an MFM capacitor at 0 V (ferroelectric: tetragonal P4mm PbTiO3 (001), both electrodes: Pt (001)) (17 cation planes thick, ending in TiO2, fcc Pt strained to fit the film, abrupt single-domain model, with Hf in place of all the outermost cations at its top interface) was studied in PBEsol with a finer k-mesh on r2SCAN+rVV10 geometries (remark: not checked against measurements), where its energy difference between the polarities (polarized up minus down) equals -0.92 J/m².
the TiN/o-Hf0.5Zr0.5O2/TiN stack in short circuit ((001)-oriented Pca2_1 film, Ti-terminated (111) electrodes) (8 cation planes thick, ordered alloy, rock-salt TiN strained to fit the film, abrupt single-domain model, polarization counted from cubic fluorite, with 1/2 F added for each outermost cation at its top interface) was studied in PBEsol on r2SCAN+rVV10 geometries (remark: not checked against measurements), where its energy difference between the polarities (polarized up minus down) equals -0.11 J/m².
the W/o-Hf0.5Zr0.5O2/W stack in short circuit ((001)-oriented Pca2_1 film, (110)-oriented metal) (8 cation planes thick, ordered alloy, bcc W strained to fit the film, abrupt single-domain model, polarization counted from cubic fluorite, with La in place of all the outermost cations and 1/2 O removed for each outermost cation at its top interface) was studied in PBEsol with a finer k-mesh on r2SCAN+rVV10 geometries (remark: not checked against measurements), where its energy difference between the polarities (polarized up minus down) equals -0.30 J/m².
a short-circuited metal-ferroelectric-metal capacitor of P4mm BaTiO3(001) with RuO2-terminated SrRuO3(001) as the metal (17 cation planes thick, ending in BaO, cubic perovskite SrRuO3 strained to fit the film, abrupt single-domain model, with Sr in place of all the outermost cations at its top interface) was studied in LDA on r2SCAN+rVV10 geometries (remark: not checked against measurements), where its energy difference between the polarities (polarized up minus down) equals 0.01 J/m².